Computed values

At the DFT-r2SCAN level, the (111) AgRhF6 surface (P-1) (terminated by 0.5 F (out of AgRhF2), with half a plane of F, half a plane of AgRhF2, half a plane of F, 2 F, AgRhF1.5 (out of AgRhF2) and 2 F beneath) shows an on-site magnetic moment μ of the outermost Ag atoms of 0.22 Bohr magnetons and an on-site magnetic moment μ of the outermost Rh atoms of 0.82 Bohr magnetons.
At the DFT-r2SCAN level, the (001) surface of CaMn2P2 (I4/mmm) (ending in half a plane of Ca over P) shows an on-site magnetic moment μ of the outermost Mn atoms of 3.54 Bohr magnetons.